Computed values

C at the O position in monoclinic Ga2O3 (on the O site with 4 Ga neighbours at a mean 2.01 Å, net spin 1 μB at charge -1 and 0 μB at charge -2, in a metastable form at charge -1) was studied in DD-r2SCAN (remark: the host also self-traps holes; such values missed their lab check), where its emission linewidth at 0 K for hole capture by the -2 charge state equals 0.52 eV.
IrAl3 (P6_3/mmc) was studied in RPBE//rev-vdW-DF2, where its harmonic formation enthalpy at 298 K equals -0.646 eV atom⁻¹.
An O atom (in ClMoO2; bonded to Mo, and to Ti of the surface) of the adsorbed product of the step MoO2Cl2 → MoO2Cl* + Cl* on bare rutile TiO2(110) (coverage 0.87 per nm²) was studied in HSE06 ΔSCF on r2SCAN+rVV10 geometries (remark: its lab check passed, but had no case like this; the product may have lower forms), where its binding energy E_b of the oxygen 1s level with respect to the vacuum level of the surface without adsorbates (calibrated to one measured line) equals 536.37 eV and its O 1s chemical shift referenced to the substrate's own O 1s line equals 0.23 eV.
A Ga atom (bonded to 5 O at 1.89 to 2.02 Å) in amorphous In-Ga-Zn-O (In:Ga:Zn = 1:1:2) (defect-free, quenched sample 4) was studied in LAK on r2SCAN geometries (remark: such values missed their lab check; a learned potential made the glass), where its ⁷¹Ga quadrupolar coupling constant C_Q equals -23.7 MHz.
Within r2SCAN, Si3Ge (P-4m2) with Ga on 3.12% of the Ge sites (3.8×10²⁰ cm⁻³) (ordered alloy, periodic array of neutral dopants, at the undoped r2SCAN lattice, no spin-orbit coupling) (remark: the same calculation in HSE06 missed its lab check) is found to have an optical effective mass along c of the undoped host in the rigid-band approximation at the same hole concentration of 0.322 m₀ and a hole optical effective mass perpendicular to c from the rigid bands of the pristine host at equal carrier density of 0.325 m₀.
H2 on unpassivated NiSi(010) in Pnma notation (short axis = b) (coverage 0.89 per nm², intact) was studied in RPBE (remark: not checked against measurements; the thin slab distorts; the surface is metastable, as it has a lower form), where its adsorbate binding energy E_b (more negative = stronger binding) equals -0.03 eV.
transfer of one I atom from adsorbed cyclo[CH(SiI)CHCHCHCH] to the surface, giving cyclo[CH(Si)CHCHCHCH]*, on the silicon-terminated (110) facet of Mo3Si was studied in harmonic transition-state theory on rev-vdW-DF2 (remark: this method missed its lab check on barriers), where its log10 of the forward rate constant in s⁻¹ at 200 °C equals 10.7, its log10 of the forward rate constant in s⁻¹ at 300 °C equals 11.5, its log10 of the forward rate constant in s⁻¹ at 400 °C equals 12.0 and its log10 of the reverse rate constant in s⁻¹ at 300 °C, per site at unit coverages equals 10.6.
Within CCSD(T)//PBE0-D3(BJ), the gas-phase reaction ZnBr2 → ZnBr + Br is found to have a ΔH_diss(298 K) of the bond of 381.4 kJ/mol.
solid Sn(C4H10Se)2Cl4 (C4H10Se has SMILES CC[Se]CC) (molecular crystal, space group P21/c, 2 formula units per primitive cell) was studied in PBE0-D4//rev-vdW-DF2 (remark: the same calculation in rev-vdW-DF2 missed its lab check on differences between like compounds; melting and decomposition are ignored; this method overstates metal-organics' vapor pressures, on average over tenfold), where its decimal logarithm of the saturated vapour pressure in Pa at 25 °C equals -5.6, its decimal logarithm of the saturated vapour pressure in Pa at 175 °C equals 2.6, its decimal logarithm of the saturated vapour pressure in Pa at 225 °C equals 4.2, its decimal logarithm of the saturated vapour pressure in Pa at 275 °C equals 5.5 and its temperature for a sublimation pressure of 1 Torr equals 436 K.
Within PBEsol ΔSCF on r2SCAN+rVV10 geometries, an O atom (in Cl3MoO; bonded to Mo, and to Cu of the surface) of reacted MoOCl4 (split into Cl3MoO (on Cu) and Cl (on Cu)) on bare Cu(111) surface (coverage 1.14 per nm²) (remark: its lab check passed, but had no case like this; other products may be lower) is found to have an O 1s core-level binding energy (CLBE, Fermi-level reference, aligned to one measured peak) of 530.82 eV.
Within r2SCAN-D4/SMD//B3LYP-D4, OH⁻-induced splitting of Si(OH)3-NHSi(CH3)3 (SiCN model cluster) at its Si–N bond under aqueous conditions (3 further explicit waters, etchant at 1 mol/L, associative path) (remark: this method missed its lab check; ωB97M-V's Si-N barriers are far below those from measured etch rates) is found to have an effective activation Gibbs energy at 25 °C (maximum rise above the lowest preceding minimum, reactants included) of 53.0 kJ/mol and a log10 k (Eyring, per bond, k in s⁻¹, 25 °C, 1 M etchant) of 3.5.
Within ωB97M-V//ωB97X-D3(BJ), an intermediate formed when NbF5 undergoes gas-phase ligand exchange with Al(CH3)3 to yield Nb(CH3)F4 and Al(CH3)2F (singlet, with both the old and the new bonds) (remark: not checked against measurements) is found to have a relative enthalpy at 298 K (vs. separated reactants) of -103.4 kJ/mol.
Within harmonic transition-state theory on r2SCAN+rVV10//rev-vdW-DF2, Ir(CH2CHCH2)3* + O* → Ir(CH2CHCH2)2(CH2CHCH)* + OH* on Ir(111) (remark: the same calculation in rev-vdW-DF2 missed its lab check on barriers) is found to have a common logarithm of the rate constant of the forward reaction in s⁻¹ per site, at 200 °C and unit coverages of 4.9, a common logarithm of the rate constant of the forward reaction in s⁻¹ per site, at 300 °C and unit coverages of 6.4, a common logarithm of the rate constant of the forward reaction in s⁻¹ per site, at 400 °C and unit coverages of 7.4 and a log10 of the reverse rate constant in s⁻¹ at 300 °C, per site at unit coverages of -16.7.
the reaction Al(N(CH3)2)(Cp)* → Al(Cp)* + N(CH3)2* on Al-terminated Al3Ta(110) was studied in r2SCAN+rVV10//rev-vdW-DF2 (remark: the same calculation in rev-vdW-DF2 missed its lab check), where its forward barrier E_a,fwd, referenced to the adsorbed reactant equals 1.13 eV.
Within r2SCAN+rVV10, HfO2 with the monoclinic P21/c structure and 6.25% cationic substitution by Ti (clamped to the polar phase's (111) plane at -3% biaxial strain, in its own lowest orientation, one quasi-random Hf30Ti2O64 cell) (remark: the monoclinic phase is strongly distorted) is found to have an ECN of Ti of 5.2, an average bond length l_av of Ti of 1.949 Å, an ECN of Hf of 6.4, an average bond length l_av of Hf of 2.101 Å, an ECN of O of 3.2 and an average bond length l_av of O of 2.094 Å.
An O atom (bonded to 2 Si at 1.62 Å with an angle of 152°; 3.3 Å from the defect's centre; 1.0 Å into the amorphous SiO2 from the Si/SiO2 interface at the channel's upper face) at a Si dangling bond (backed by three Si) (charge +1; 1.0 Å into the Si from the Si/SiO2 interface at the channel's upper face) in a stack of Al-incorporated HfO2/SiO2 on Si(001) was studied in r2SCAN ΔSCF on HSE06 geometries (remark: atoms' shifts narrowly missed their lab check; one small model of the interface), where its O 1s CLS vs. the average BE in the interior of the defect-free a-SiO2 layer atop the channel equals -0.60 eV.
Within PBE0-D3(BJ)//ωB97X-D3(BJ), the gas-phase oxidative addition of H2 to Fe(CO)4 to form FeH2(CO)4 (remark: the same calculation in ωB97M-V missed its lab check on transition metals' reaction enthalpies) is found to have an enthalpy of reaction at 298 K of -79.6 kJ/mol.
Within optB88-vdW//rev-vdW-DF2, Al(CH3)3 adsorbed on a NiAl(110) surface terminated by aluminum and nickel and already carrying 3.7 cyclopentadienyl ligands per square nanometer (1.64 nm² cell) (remark: a rough estimate, and no saddle) is found to have an E_barrier for adlayer penetration, from the gas phase of 0.28 eV.
L12 Al3Li was studied in TASK (remark: not checked against measurements), where its ballistic-limit conductance per cross-sectional area, current crossing the (001) plane equals 0.860 ×10¹⁵ S/m², its ballistic-limit conductance per cross-sectional area, current crossing the (110) plane equals 0.865 ×10¹⁵ S/m², its ballistic-limit conductance per cross-sectional area, current crossing the (111) plane equals 0.843 ×10¹⁵ S/m² and its mean ballistic G/A, averaged over all planes equals 0.861 ×10¹⁵ S/m².
Within r2SCAN+rVV10, MgCp2 adsorbed on AlN(0001), with NH2 on three in four of the top Al atoms and NH3 on the rest (coverage 1.00 per nm², intact) (remark: not checked against measurements; the slab has an unscreened polarization field) is found to have an adsorbate binding energy E_b (more negative = stronger binding) of -0.52 eV.
the Si-decorated Σ17 [001](530) symmetric tilt GB of bcc-Mo (substituting for Mo, 1.15 solute atoms per nm²) was studied in r2SCAN (remark: the solute changed the boundary's structure), where its min. Si-Mo interatomic distance, d_min equals 2.45 Å, its Si solute Bader net charge equals -0.57 e and its normal expansion relative to the clean grain boundary equals -0.04 Å.
Within r2SCAN, eta2-CuAl (remark: not checked against measurements) is found to have a spin-summed Fermi surface area of 25.0 Å⁻², an average Fermi velocity of 11.6 ×10⁵ m/s and a N(E_F) of 0.193 states/(eV atom).
The reaction O-H* + GaEt3 → O-GaEt2* + C2H6 (first ligand exchange) on hydroxylated monoclinic HfO2(-111) surface with terminal and bridging OH densities of 2.3 and 2.3 nm⁻², respectively (1.31 nm² cell) was studied in HSE06-D3(BJ)//r2SCAN+rVV10 (remark: not checked against measurements; other bonds change too), where its reaction energy ΔE, separated reactants → separated products equals -2.52 eV and its reaction energy ΔE, separated reactants → adsorbed products (before desorption) equals -1.84 eV.
The initial uptake of HfCl4 after the inhibitor 3-hexyne (100 Pa; a full layer wherever it stays) on bare Cu(111) as against amorphous Al2O3 with 7.2 × 10¹⁴ OH/cm² (precursor at 10 Pa) was studied in transition-state theory on optB88-vdW//r2SCAN+rVV10 (no better than guessing on published processes) (remark: r2SCAN+rVV10 missed its lab check on sticking probabilities; first steps on ideal surfaces, not a film's selectivity; one patch of a glass that a learned potential made; the limits are for a further step that takes 1 s or no time; the slab has a lower form; this approach missed its lab check on selectivity; uptake on Al2O3 may be too high; uptake on Cu(111) is rough), where its lower limit of log10 of the uptake-rate ratio Cu(111)/Al2O3 at 150 °C equals -8.1, its lower limit of log10 of the uptake-rate ratio Cu(111)/Al2O3 at 250 °C equals -9.6, its lower limit of log10 of the uptake-rate ratio Cu(111)/Al2O3 at 350 °C equals -10.6, its upper bound on log10 of the uptake-rate ratio, Cu(111) to Al2O3, at 150 °C equals 0.0, its upper bound on log10 of the uptake-rate ratio, Cu(111) to Al2O3, at 250 °C equals 0.0 and its upper bound on log10 of the uptake-rate ratio, Cu(111) to Al2O3, at 350 °C equals 0.0.